formula, symmetry, case, theory, remark, result
palladium silicide, P-62m, "Li_Pd center, lowest-energy inequivalent site, rich limits bounded by the elemental phases or spontaneous vacancy formation, competing compounds not considered", RPBE on r²SCAN geometries, not checked against measurements, "solution energy (Pd-rich, Li from bulk Li) -0.07 eV; solution energy (Si-rich, Li from bulk Li) -1.06 eV"
dimolybdenum carbide, Pbcn, "V_C–Cl complex, Cl adjacent to 6 Mo, relative to the defect-free crystal and gas-phase Cl2, pure C as reservoir for the removed C", r2SCAN meta-GGA, not checked against measurements, solution energy (without zero-point energy) 4.43 eV; solution energy (with zero-point energy) 4.48 eV
Ti_i in amorphous SiO2, -, "net charge +1, Fermi energy at midgap, cell average over ground-state sites", PBEsol on r²SCAN geometries, not checked against measurements; a learned potential made the glass, solution energy (against bulk Ti) 1.06 eV; solution energy (against a free Ti atom) -4.77 eV
niobium trialuminide, I4/mmm, "V_Al–He complex, most stable inequivalent Al site, He with 4 Nb + 8 Al neighbours, including the vacancy formation energy, gaseous He reference, Al removed to elemental Al", PBEsol on rescaled r²SCAN geometries, not checked against measurements, solution energy (without zero-point energy) 3.73 eV; solution energy (with zero-point energy from r2SCAN) 3.79 eV
Ni_i in amorphous HfSiO4, -, "net charge +2, Fermi energy at midgap, cell average over ground-state sites", r²SCAN+rVV10 on r²SCAN geometries, not checked against measurements; a learned potential made the glass, solution energy (against bulk Ni) 1.13 eV; solution energy (against a free Ni atom) -3.72 eV
molybdenum monocarbide, P-6m2, "Ti_Mo center, chemical potentials bounded by the elemental phases or spontaneous vacancy formation, competing compounds not considered", PBEsol on r²SCAN geometries, not checked against measurements, "solution energy (Mo-rich, Ti from bulk Ti) 0.10 eV; solution energy (C-rich, Ti from bulk Ti) -0.35 eV"
vanadium nitride, P-6m2, K_V center, RPBE on r²SCAN geometries, not checked against measurements; a structure wasn't relaxed in its final electronic state, solution energy (against bulk K and bulk V) 9.66 eV
W2C, P-31m, "Bi on C's site, the lowest of the inequivalent sites, rich limits set by the pure elements or spontaneous vacancies, ignoring other compounds", RPBE on r²SCAN geometries, not checked against measurements, "solution energy (W-rich, Bi from bulk Bi) 9.19 eV; solution energy (C-rich, Bi from bulk Bi) 9.29 eV"
molybdenum, Im-3m, Sb_Mo center, PBEsol on r²SCAN geometries, not checked against measurements, solution energy (against bulk Sb) 0.55 eV
an extra Zr atom in amorphous HfO2, -, "charge 0, mean over cells' lowest sites", r2SCAN meta-GGA, not checked against measurements; a learned potential made the glass; charge or spin leaves the guest in some cells; the glass settled further in some cells, solution energy (against bulk Zr) 1.05 eV; solution energy (against a free Zr atom) -4.62 eV
molybdenum mononitride, Pnma, "V_N–O complex, O coordinated by 6 Mo and 3 N, vacancy formation energy included, O from H2O releasing H2, removed N referenced to elemental N", RPBE on rescaled r²SCAN geometries, "not checked against measurements; the defect's cell may have distorted, which slightly raises its energy", solution energy (without zero-point energy) 1.38 eV; solution energy (with zero-point energy from r2SCAN) 1.16 eV
RhSi, Pnma, "Cr on Rh's site, rich limits set by the pure elements or spontaneous vacancies, ignoring other compounds", RPBE on r²SCAN geometries, not checked against measurements, "solution energy (Rh-rich, Cr from bulk Cr) 1.52 eV; solution energy (Si-rich, Cr from bulk Cr) -0.06 eV"
titanium silicon carbide, P63/mmc, "O_i center, energetically most favorable site, O supplied by H2O precursor, H2 given off", PBEsol on rescaled r²SCAN geometries, "not checked against measurements; the lowest interstitial has a host atom off its site, which may take a high barrier to reach", solution energy (without zero-point energy) -0.03 eV; solution energy (with zero-point energy from r2SCAN) -0.27 eV
CoSi2, Fm-3m, Ir on Co's site, r2SCAN meta-GGA, not checked against measurements, solution energy (against bulk Ir and bulk Co) -0.16 eV
dinickel silicide, Pnma, "Mg_Ni center, lowest-energy inequivalent site, rich limits bounded by the elemental phases or spontaneous vacancy formation, competing compounds not considered", PBEsol on r²SCAN geometries, not checked against measurements, "solution energy (Ni-rich, Mg from bulk Mg) 1.33 eV; solution energy (Si-rich, Mg from bulk Mg) 0.39 eV"
tantalum nitride, P-62m, "Cu_N center, chemical potentials bounded by the elemental phases or spontaneous vacancy formation, competing compounds not considered", PBEsol on r²SCAN geometries, not checked against measurements; may not be converged with the cell's size, "solution energy (Ta-rich, Cu from bulk Cu) 4.64 eV; solution energy (N-rich, Cu from bulk Cu) 7.32 eV"